r²SCAN gives rhombohedral TiSb(PO4)3 in R3c a ΔE(VB1–VB2) of 0.10 eV.
r²SCAN predicts that monoclinic SrLu2F8 in C2/m has a ΔE(VB1–VB2) of 0.02 eV.
r²SCAN+rVV10 predicts that monoclinic P4S6 in P21/m has a ΔE(VB1–VB2) of 0.00 eV.
r²SCAN+rVV10 gives C12H13ClO4 in P-1 a ΔE(VB1–VB2) of 0.01 eV.
r²SCAN+rVV10 gives rhombohedral Cs4Pr3DyS8 in R-3m a ΔE(VB1–VB2) of 0.00 eV.
r²SCAN+rVV10 predicts that orthorhombic K2PtP2 in Cmcm has a ΔE(VB1–VB2) of 1.09 eV.
r²SCAN gives orthorhombic NaCaBeSi2O6F in P212121 a ΔE(VB1–VB2) of 0.00 eV.
r²SCAN predicts that monoclinic BaZrSi2O7 in C2 has a ΔE(VB1–VB2) of 0.02 eV.